Computed values

CCSD(T)//ωB97X-D3(BJ) run on gas-phase protolysis Al(CH3CH(CH3)O)(CH3)2 + CH3C(O)OH → Al(CH3CH(CH3)O)(CH3C(O)O)(CH3) + CH4 finished: reaction enthalpy at 298 K = -215.5 kJ/mol
PBEsol on HSE06 geometries run on hexagonal La2O3 [P-3m1, trigonal], Ge_La-F_O, charge -1, spin 1/2, on the O site with 4 La at a mean 2.39 Å, about C1 symmetry, nucleus: O with 3 La at 2.25 to 2.34 Å, 2.65 Å from the atom with the most spin (remark: this charge is never the stable one) finished: isotropic ¹⁷O hyperfine coupling a = -6.76 MHz, axial ¹⁷O hyperfine coupling b (A∥ = a + 2b) = -5.68 MHz, quadrupole coupling eQVzz/h of ¹⁷O = -1.33 MHz, net spin on the atom (in its Voronoi cell) = 0.052 electrons